We ran PBEsol on the (11-20) face of ordered Cd0.8Zn0.2Se (R3m, No. 160) (8.5 Å film) and found that its calculated band gap is 1.4 eV.
When Y4P3Sb (Cmmm) is calculated with r²SCAN, the calculated band gap is 0.0 eV.
We ran HSE06 on a slab model of the (0001) surface of Ir (about 13 Å thick, with Ru for the outermost Ir) and found that its calculated band gap is 0.0 eV.
We ran HSE06 on the (101) face of BaLa2O2 (I4/mmm, No. 139) (4.1 Å film) and found that its calculated band gap is 0.3 eV.
When the (101) face of Cr8Rh (I4/mmm, No. 139) (8.1 Å film) is calculated with OFR2, the calculated band gap is 0.0 eV.
We ran HSE06 on the (10-10) face of MnNi3Ga2 (P-3m1, No. 164) (14.0 Å film) and found that its calculated band gap is 0.0 eV.
When Fe3Pd5 (P4/mmm, No. 123) is calculated with PBEsol, the calculated band gap is 0.0 eV.
We ran HSE06 on Si2CGe (C2/m, No. 12) and found that its calculated band gap is 0.0 eV.
We ran HSE06 on FrGaSSe (P-1, No. 2) and found that its calculated band gap is 3.6 eV.
When a slab model of the (001) surface of Sr5Sn2 (about 8 Å thick, with Al for the outermost Sn) is calculated with PBEsol, the calculated band gap is 0.0 eV.
When the (100) face of ordered Cd0.4Zn0.6S (C2, No. 5) (8.8 Å film) is calculated with HSE06, the calculated band gap is 2.2 eV.
We ran HISS on an isolated sheet of NpI3 (Cmcm, No. 63) (1 layer) and found that its calculated band gap is 3.2 eV.
When the (010) face of Rh3Zn2Al (Cmmm, No. 65) (18.9 Å film) is calculated with HSE06, the calculated band gap is 0.0 eV.
When Lu2W3O12 (C2/c, No. 15) is calculated with r²SCAN, the calculated band gap is 4.0 eV.
When Ba4Co4Si3Ge (I4mm, No. 107) is calculated with SOGGA, the calculated band gap is 0.0 eV.
When the (101) face of AuAgIn4 (P4/mmm, No. 123) (7.6 Å film) is calculated with LDA, the calculated band gap is 0.0 eV.